FE ZrO2(111) (Pca2_1) between (111)-oriented chromium plates with no voltage across them (6 cation monolayers, bcc chromium epitaxially strained to the film, atomically sharp interfaces, single domain, P measured from cubic fluorite) was studied in r²SCAN+rVV10 (remark: the same calculation in HSE06 missed its lab check; the electrode is strained by up to 6.5%; an electrode reconstructed; sensitive to spin), where its electron barrier (interface that the polarization points away from) equals 0.94 eV, its electron barrier (interface that the polarization points toward) equals 1.33 eV, its hole barrier (interface that the polarization points away from) equals 3.46 eV and its hole barrier (interface that the polarization points toward) equals 3.07 eV. a short-circuited capacitor of tetragonal P4mm BaTiO3(001) with Ru-terminated RuAl(001) electrodes (17-cation-layer film, BaO termination, CsCl-structured RuAl strained to the film lattice, abrupt monodomain model) was studied in PBEsol in Quantum ESPRESSO on r²SCAN+rVV10 geometries (remark: the same calculation in HSE06 missed its lab check; the electrode is strained by up to 5.9%; carriers spilled into the film in r2SCAN+rVV10, so barriers and fields reflect a pinned band edge, not the interface; electrons in the film probably pin an interface's barrier), where its electron barrier (interface that the polarization points away from) equals -0.01 eV, its electron barrier (interface that the polarization points toward) equals -0.21 eV, its hole barrier (interface that the polarization points away from) equals 1.83 eV and its hole barrier (interface that the polarization points toward) equals 2.03 eV. Within PBEsol on r²SCAN+rVV10 geometries, an MFM capacitor at V = 0 (film: Pca21 Hf0.5Zr0.5O2 (001), both electrodes: IrO2 (100) with O termination) (8 cation planes thick, ordered alloy, rutile IrO2 strained to fit the film, abrupt single-domain model, polarization counted from cubic fluorite, with 1/2 N added for each outermost cation at its top interface, polarized away from the top interface) (remark: the same calculation in HSE06 missed its lab check; an electrode reconstructed) is found to have an electron barrier (interface that the polarization points away from) of 2.52 eV, an electron barrier (interface that the polarization points toward) of 1.25 eV, a hole barrier (interface that the polarization points away from) of 1.48 eV and a hole barrier (interface that the polarization points toward) of 2.75 eV. Within PBEsol on r²SCAN+rVV10 geometries, a short-circuited W(110)/wurtzite Al0.67Sc0.33N(0001)/W(110) capacitor (8 cation planes thick, ordered alloy with zigzag chains of the rarer cation, bcc W strained to fit the film, abrupt single-domain model, with 1/3 N removed for each outermost cation at its top interface, polarized toward the top interface) (remark: the same calculation in HSE06 missed its lab check) is found to have an electron barrier (interface that the polarization points away from) of 0.76 eV, an electron barrier (interface that the polarization points toward) of 0.89 eV, a hole barrier (interface that the polarization points away from) of 2.08 eV and a hole barrier (interface that the polarization points toward) of 1.95 eV. FE Hf0.5Zr0.5O2(111) (Pca2_1) between (111)-oriented platinum plates with no voltage across them (6 cation planes thick, ordered alloy, fcc Pt strained to fit the film, abrupt single-domain model, polarization counted from cubic fluorite, with 1/2 O removed and 1/2 N added for each outermost cation at its top interface, polarized toward the top interface) was studied in LDA on r²SCAN+rVV10 geometries (remark: the same calculation in HSE06 missed its lab check; an electrode reconstructed), where its electron barrier (interface that the polarization points away from) equals 2.03 eV, its electron barrier (interface that the polarization points toward) equals 1.86 eV, its hole barrier (interface that the polarization points away from) equals 1.95 eV and its hole barrier (interface that the polarization points toward) equals 2.12 eV. an MFM capacitor at V = 0 (film: Pca21 ZrO2 (001), both electrodes: HfN (111) with N termination) (8 cation layers, rock-salt HfN strained to match the film, abrupt interfaces, single domain, polarization referenced to cubic fluorite) was studied in PBEsol on r²SCAN+rVV10 geometries (remark: the same calculation in HSE06 missed its lab check; an electrode reconstructed), where its electron barrier (interface that the polarization points away from) equals 1.73 eV, its electron barrier (interface that the polarization points toward) equals 1.88 eV, its hole barrier (interface that the polarization points away from) equals 2.12 eV and its hole barrier (interface that the polarization points toward) equals 1.97 eV. Within PBEsol with a finer k-mesh on r²SCAN+rVV10 geometries, an orthorhombic (Pca2_1) Hf0.5Zr0.5O2(001) ferroelectric capacitor with Mo(110) electrodes at zero bias (N = 8 cation planes, ordered alloy, bcc Mo electrodes strained to the film, abrupt, single domain, P zero in cubic fluorite, top interface with a complete V outermost cation layer and 1/2 added O per outermost cation, P pointing toward the bottom interface) (remark: the same calculation in HSE06 missed its lab check; sensitive to spin) is found to have an electron barrier (interface that the polarization points away from) of 1.89 eV, an electron barrier (interface that the polarization points toward) of 1.23 eV, a hole barrier (interface that the polarization points away from) of 2.17 eV and a hole barrier (interface that the polarization points toward) of 2.83 eV. Within PBEsol with a finer k-mesh on r²SCAN+rVV10 geometries, a shorted capacitor of polar (Pca21) Hf0.5Zr0.5O2 (001) between N-ended TiN(111) electrodes (8 cation planes thick, ordered alloy, rock-salt TiN strained to fit the film, abrupt single-domain model, polarization counted from cubic fluorite, with 1 O added for each outermost cation at its top interface, polarized away from the top interface) (remark: the same calculation in HSE06 missed its lab check; an electrode reconstructed; sensitive to spin) is found to have an electron barrier (interface that the polarization points away from) of 3.38 eV, an electron barrier (interface that the polarization points toward) of 3.93 eV, a hole barrier (interface that the polarization points away from) of 0.69 eV and a hole barrier (interface that the polarization points toward) of 0.14 eV. Within PBEsol with a finer k-mesh on r²SCAN+rVV10 geometries, a shorted capacitor of tetragonal (P4mm) PbTiO3 (001) on SrO-ended SrRuO3(001) and under Ir(001) (17 cation planes thick, ending in TiO2, cubic perovskite SrRuO3 and fcc Ir strained to fit the film, abrupt single-domain model, polarized away from the top interface, reached by spontaneous reversal from the opposite polarity) (remark: the same calculation in HSE06 missed its lab check; carriers spilled into the film in r2SCAN+rVV10, so barriers and fields reflect a pinned band edge, not the interface) is found to have an electron barrier (interface that the polarization points away from) of 0.40 eV, an electron barrier (interface that the polarization points toward) of -0.19 eV, a hole barrier (interface that the polarization points away from) of 1.25 eV and a hole barrier (interface that the polarization points toward) of 1.84 eV. Within HSE06 band edges on the r²SCAN+rVV10 line-up, an MFM capacitor at V = 0 (film: Pca21 Hf0.5Zr0.5O2 (001), both electrodes: TaN (111) with Ta termination) (8 cation planes thick, ordered alloy, rock-salt TaN strained to fit the film, abrupt single-domain model, polarization counted from cubic fluorite, with 1 O added for each outermost cation at its top interface, polarized away from the top interface) (remark: this method missed its lab check) is found to have an electron barrier (interface that the polarization points away from) of 1.31 eV, an electron barrier (interface that the polarization points toward) of 2.23 eV, a hole barrier (interface that the polarization points away from) of 4.48 eV and a hole barrier (interface that the polarization points toward) of 3.56 eV. Within PBEsol on r²SCAN+rVV10 geometries, a shorted capacitor of polar (Pca21) Hf0.5Zr0.5O2 (001) between Co-ended CoSi2(001) electrodes (8 cation planes thick, ordered alloy, fluorite-type CoSi2 strained to fit the film, abrupt single-domain model, polarization counted from cubic fluorite) (remark: the same calculation in HSE06 missed its lab check; the electrode is strained by up to 5.1%) is found to have an electron barrier (interface that the polarization points away from) of 1.23 eV, an electron barrier (interface that the polarization points toward) of 2.70 eV and a hole barrier (interface that the polarization points toward) of 1.37 eV. Within TASK on r²SCAN+rVV10 geometries, a TaN(111)(Ta-terminated)/HfO2(001)/TaN(111)(Ta-terminated) supercell in short circuit, with HfO2 in the monoclinic P21/c phase (8 cation planes thick, clamped to the polar phase's lattice, twofold axis a along the polar phase's long axis, rock-salt TaN strained to fit the film, abrupt single-domain model) (remark: the same calculation in HSE06 missed its lab check) is found to have an electron barrier (mean of both interfaces) of 1.03 eV and a hole barrier (mean of both interfaces) of 4.44 eV. Within PBEsol on r²SCAN+rVV10 geometries, an orthorhombic (Pca2_1) HfO2(111) ferroelectric capacitor with Ru(0001) electrodes at zero bias (6 cation planes thick, hcp Ru strained to fit the film, abrupt single-domain model, polarization counted from cubic fluorite, with 1/2 O removed for each outermost cation at its top interface, polarized away from the top interface) (remark: the same calculation in HSE06 missed its lab check) is found to have an electron barrier (interface that the polarization points away from) of 1.66 eV, an electron barrier (interface that the polarization points toward) of 2.01 eV, a hole barrier (interface that the polarization points away from) of 2.71 eV and a hole barrier (interface that the polarization points toward) of 2.35 eV. Within LDA on r²SCAN+rVV10 geometries, an MFM capacitor at V = 0 (film: Pca21 ZrO2 (001), both electrodes: TiN (111) with Ti termination) (8 cation planes thick, rock-salt TiN strained to fit the film, abrupt single-domain model, polarization counted from cubic fluorite, with 1/2 O removed and 1/2 N added for each outermost cation at its top interface, polarized away from the top interface) (remark: the same calculation in HSE06 missed its lab check; a band edge is near the Fermi level in r2SCAN+rVV10, so carriers may spill into the film; electrons in the film probably pin an interface's barrier) is found to have an electron barrier (interface that the polarization points away from) of 0.80 eV, an electron barrier (interface that the polarization points toward) of 0.23 eV, a hole barrier (interface that the polarization points away from) of 3.02 eV and a hole barrier (interface that the polarization points toward) of 3.59 eV. Within RPBE on r²SCAN+rVV10 geometries, a short-circuited Mo(111)/wurtzite Al0.86B0.14N(0001)/Mo(111) capacitor (bcc molybdenum constrained to the film's in-plane cell, ordered alloy 8 cationic layers thick with minority cations along zigzag chains, one domain, sharp interfaces) (remark: the same calculation in HSE06 missed its lab check) is found to have an electron barrier (interface that the polarization points away from) of 2.79 eV, an electron barrier (interface that the polarization points toward) of 2.07 eV, a hole barrier (interface that the polarization points away from) of 1.69 eV and a hole barrier (interface that the polarization points toward) of 2.41 eV. a shorted capacitor of tetragonal (P4mm) KNbO3 (001) between TiN(001) electrodes (17 cation planes thick, ending in KO, rock-salt TiN strained to fit the film, started as one domain, polarity named as it started) was studied in LDA on r²SCAN+rVV10 geometries (remark: the same calculation in HSE06 missed its lab check; the electrode is strained by up to 6.0%; the film split into two opposed domains, so its polarization and field are only means; carriers spilled into the film in r2SCAN+rVV10, so barriers and fields reflect a pinned band edge, not the interface; rough, as the potential in the film isn't linear), where its electron barrier (interface that the polarization points away from) equals -0.52 eV, its electron barrier (interface that the polarization points toward) equals -0.51 eV, its hole barrier (interface that the polarization points away from) equals 2.01 eV and its hole barrier (interface that the polarization points toward) equals 1.99 eV. a t-phase (P42/nmc) Hf0.5Zr0.5O2(100) capacitor with shorted top and bottom Ni(001) electrodes (8 cation planes thick, ordered alloy, clamped to the polar phase's lattice, pseudocubic indices, fourfold axis in the plane along the polar phase's long axis, fcc Ni strained to fit the film, abrupt single-domain model) was studied in RPBE on r²SCAN+rVV10 geometries (remark: the same calculation in HSE06 missed its lab check), where its electron barrier (mean of both interfaces) equals 1.07 eV and its hole barrier (mean of both interfaces) equals 3.30 eV. a short-circuited Mo(110)/wurtzite Al0.67Sc0.33N(0001)/Mo(110) capacitor (8 cation planes thick, ordered alloy with zigzag chains of the rarer cation, bcc Mo strained to fit the film, single domain, with Y in place of all the outermost cations at its top interface, polarized toward the top interface) was studied in LDA on r²SCAN+rVV10 geometries (remark: the same calculation in HSE06 missed its lab check; an interface reacted), where its electron barrier (interface that the polarization points away from) equals 0.76 eV, its electron barrier (interface that the polarization points toward) equals 1.33 eV, its hole barrier (interface that the polarization points away from) equals 2.07 eV and its hole barrier (interface that the polarization points toward) equals 1.51 eV. a shorted capacitor of wurtzite ZnO (0001) between Co(0001) electrodes (8 cation planes thick, hcp Co strained to fit the film, abrupt single-domain model) was studied in RPBE on r²SCAN+rVV10 geometries (remark: the same calculation in HSE06 missed its lab check; an electrode reconstructed; carriers spilled into the film in r2SCAN+rVV10, so barriers and fields reflect a pinned band edge, not the interface), where its electron barrier (interface that the polarization points away from) equals -0.72 eV, its electron barrier (interface that the polarization points toward) equals 0.10 eV, its hole barrier (interface that the polarization points away from) equals 1.62 eV and its hole barrier (interface that the polarization points toward) equals 0.81 eV. Within TASK on r²SCAN+rVV10 geometries, an orthorhombic (Pca2_1) ZrO2(111) ferroelectric capacitor with Ru(0001) electrodes at zero bias (6 cation planes thick, hcp Ru strained to fit the film, abrupt single-domain model, polarization counted from cubic fluorite, with 1/2 F added for each outermost cation at its top interface, polarized away from the top interface) (remark: the same calculation in HSE06 missed its lab check) is found to have an electron barrier (interface that the polarization points away from) of 1.97 eV, an electron barrier (interface that the polarization points toward) of 2.25 eV, a hole barrier (interface that the polarization points away from) of 3.16 eV and a hole barrier (interface that the polarization points toward) of 2.88 eV. Within TASK on r²SCAN+rVV10 geometries, a shorted capacitor of polar (Pca21) Hf0.5Zr0.5O2 (001) on Ti-ended TiN(111) and under Ta(110) (8 cation planes thick, ordered alloy, rock-salt TiN and bcc Ta strained to fit the film, abrupt single-domain model, polarization counted from cubic fluorite, polarized toward the top interface) (remark: the same calculation in HSE06 missed its lab check) is found to have an electron barrier (interface that the polarization points away from) of 1.25 eV, an electron barrier (interface that the polarization points toward) of 2.02 eV, a hole barrier (interface that the polarization points away from) of 4.11 eV and a hole barrier (interface that the polarization points toward) of 3.34 eV. a short-circuited capacitor of tetragonal P4mm PbZr0.5Ti0.5O3(001) with VN(001) electrodes (17 cation planes thick, ending in PbO, ordered alloy, rock-salt VN strained to fit the film, abrupt single-domain model) was studied in PBEsol with a finer k-mesh on r²SCAN+rVV10 geometries (remark: the same calculation in HSE06 missed its lab check; carriers spilled into the film in r2SCAN+rVV10, so barriers and fields reflect a pinned band edge, not the interface), where its electron barrier (interface that the polarization points away from) equals -0.06 eV, its electron barrier (interface that the polarization points toward) equals 0.46 eV, its hole barrier (interface that the polarization points away from) equals 2.45 eV and its hole barrier (interface that the polarization points toward) equals 1.93 eV. Within LDA on r²SCAN+rVV10 geometries, an orthorhombic (Pca2_1) ZrO2(001) ferroelectric capacitor with Mo(110) electrodes at zero bias (8 cation planes thick, bcc Mo strained to fit the film, abrupt single-domain model, polarization counted from cubic fluorite, with 1 O added for each outermost cation at its top interface, polarized toward the top interface) (remark: the same calculation in HSE06 missed its lab check) is found to have an electron barrier (interface that the polarization points away from) of 1.12 eV, an electron barrier (interface that the polarization points toward) of 1.16 eV, a hole barrier (interface that the polarization points away from) of 2.68 eV and a hole barrier (interface that the polarization points toward) of 2.64 eV. a shorted capacitor of wurtzite Al0.67Sc0.33N (0001) between Ti-ended TiN(111) electrodes (8 cation planes thick, ordered alloy with zigzag chains of the rarer cation, rock-salt TiN strained to fit the film, abrupt single-domain model, with W in place of the metal of the electrode's first plane at its top interface, polarized away from the top interface) was studied in TASK on r²SCAN+rVV10 geometries (remark: the same calculation in HSE06 missed its lab check; the electrode is strained by up to 5.6%; an electrode reconstructed), where its electron barrier (interface that the polarization points away from) equals 1.03 eV, its electron barrier (interface that the polarization points toward) equals 2.07 eV, its hole barrier (interface that the polarization points away from) equals 3.00 eV and its hole barrier (interface that the polarization points toward) equals 1.96 eV. Within HSE06 band edges on the r²SCAN+rVV10 line-up, a short-circuited NiAl(001)/Zn0.67Mg0.33O(0001)/NiAl(001) capacitor with a wurtzite film and Al-terminated electrodes (8 cation layers, chemically ordered alloy with zigzag chains of the minority cation, CsCl-structured NiAl strained to fit the film, single ferroelectric domain) (remark: this method missed its lab check; an interface reacted; sensitive to the k-mesh; carriers spilled into the film in r2SCAN+rVV10, so barriers and fields reflect a pinned band edge, not the interface) is found to have an electron barrier (interface that the polarization points away from) of -0.20 eV, an electron barrier (interface that the polarization points toward) of 0.24 eV, a hole barrier (interface that the polarization points away from) of 3.65 eV and a hole barrier (interface that the polarization points toward) of 3.21 eV. a zero-bias (short-circuit) FE-ZrO2(001) (Pca2_1) capacitor with two NiO2-terminated LaNiO3(001) contacts (cation-plane thickness 8, cubic LaNiO3 perovskite electrodes strained to the film, idealized abrupt single-domain model, P measured from cubic fluorite) was studied in HSE06 band edges on the r²SCAN+rVV10 line-up (remark: this method missed its lab check; the electrode is strained by up to 5.7%; an electrode reconstructed; sensitive to spin; carriers spilled into the film in r2SCAN+rVV10, so barriers and fields reflect a pinned band edge, not the interface), where its electron barrier (interface that the polarization points away from) equals 4.75 eV, its electron barrier (interface that the polarization points toward) equals 4.60 eV, its hole barrier (interface that the polarization points away from) equals 0.80 eV and its hole barrier (interface that the polarization points toward) equals 0.95 eV. Within PBEsol on r²SCAN+rVV10 geometries, a tetragonal P4mm KNbO3(001) ferroelectric capacitor with Pt(001) electrodes under short-circuit boundary conditions (16 cation planes from NbO2 at the bottom to KO at the top, Pt (fcc) strained to the film's in-plane cell, sharp-interface monodomain model, P directed bottom to top after flipping spontaneously) (remark: the same calculation in HSE06 missed its lab check; a band edge is near the Fermi level in r2SCAN+rVV10, so carriers may spill into the film) is found to have an electron barrier (interface that the polarization points away from) of -0.08 eV, an electron barrier (interface that the polarization points toward) of -0.07 eV, a hole barrier (interface that the polarization points away from) of 1.63 eV and a hole barrier (interface that the polarization points toward) of 1.62 eV. Within PBEsol with a finer k-mesh on r²SCAN+rVV10 geometries, an orthorhombic (Pca2_1) HfO2(001) ferroelectric capacitor with W(110) electrodes at zero bias (8 cation planes thick, bcc W strained to fit the film, abrupt single-domain model, polarization counted from cubic fluorite, with 1/2 O added for each outermost cation at its top interface, polarized away from the top interface) (remark: the same calculation in HSE06 missed its lab check) is found to have an electron barrier (interface that the polarization points away from) of 1.70 eV, an electron barrier (interface that the polarization points toward) of 2.04 eV, a hole barrier (interface that the polarization points away from) of 2.70 eV and a hole barrier (interface that the polarization points toward) of 2.35 eV. Within r²SCAN+rVV10, FE Hf0.5Zr0.5O2(111) (Pca2_1) between (111)-oriented rhodium plates with no voltage across them (6 cation planes thick, ordered alloy, fcc Rh strained to fit the film, abrupt single-domain model, polarization counted from cubic fluorite, with 1 O removed for each outermost cation at its top interface, polarized toward the top interface) (remark: the same calculation in HSE06 missed its lab check) is found to have an electron barrier (interface that the polarization points away from) of 1.90 eV, an electron barrier (interface that the polarization points toward) of 1.35 eV, a hole barrier (interface that the polarization points away from) of 2.67 eV and a hole barrier (interface that the polarization points toward) of 3.22 eV. the IrAl(110)/wz-ZnO(0001)/IrAl(110) stack in short circuit (idealized single-domain stack with sharp interfaces, film of 8 cation planes, its in-plane lattice imposed on IrAl (CsCl prototype)) was studied in r²SCAN+rVV10 (remark: the same calculation in HSE06 missed its lab check; the electrode is strained by up to 6.5%; an electrode reconstructed; a band edge is near the Fermi level in r2SCAN+rVV10, so carriers may spill into the film), where its electron barrier (interface that the polarization points away from) equals -0.55 eV, its electron barrier (interface that the polarization points toward) equals -0.16 eV, its hole barrier (interface that the polarization points away from) equals 1.74 eV and its hole barrier (interface that the polarization points toward) equals 1.35 eV. Within PBEsol on r²SCAN+rVV10 geometries, the WSi2(110)/wz-ZnO(0001)/WSi2(110) stack in short circuit (film of 8 cation planes, tetragonal WSi2 strained to lattice-match the film, no interface intermixing, single ferroelectric domain) (remark: the same calculation in HSE06 missed its lab check; the electrode is strained by up to 5.8%; carriers spilled into the film in r2SCAN+rVV10, so barriers and fields reflect a pinned band edge, not the interface) is found to have an electron barrier (interface that the polarization points away from) of -0.93 eV, an electron barrier (interface that the polarization points toward) of -0.01 eV, a hole barrier (interface that the polarization points away from) of 1.64 eV and a hole barrier (interface that the polarization points toward) of 0.71 eV. Within TASK on r²SCAN+rVV10 geometries, a shorted capacitor of monoclinic (P21/c) HfO2 (001) between O-ended RuO2(100) electrodes (8 cation planes thick, clamped to the polar phase's lattice, twofold axis a along the polar phase's long axis, rutile RuO2 strained to fit the film, single domain) (remark: the same calculation in HSE06 missed its lab check; an electrode reconstructed; an interface reacted) is found to have an electron barrier (mean of both interfaces) of 3.70 eV and a hole barrier (mean of both interfaces) of 1.79 eV.